Q: What does GGA-PBEsol give for AlB4Fe4Ga (#12) (remark: doubtful: it relaxed to a cell whose proportions differ from the given one's by over 8%)?
A: The Fe2AlB2–Fe2GaB2 mixing energy (Cmmm endmembers as reference) is -1.953 meV atom⁻¹, the νH is 0.278, the longitudinal sound speed in the polycrystalline material is 7.417 km/s, the polycrystalline transverse sound velocity is 4.110 km/s and the θD^el is 657.4 K.